Calculated properties

| compound | symmetry | theory | result |
|---|---|---|---|
| lanthanum actinium iron oxide LaAc3Fe4O12 | Im-3 | r2SCAN+U | largest atomic moment 3.90 μB; magnetisation 0.00 T; lead of parallel spins over the best other order -296 meV per magnetic atom |
| tungsten manganese boride W2Mn3B5 | Cmcm | r2SCAN meta-GGA | largest atomic moment 2.64 μB; magnetisation 0.00 T; size of the spin polarisation at Fermi level 0.0 %; lead of parallel spins over the best other order -60.5 meV per magnetic atom |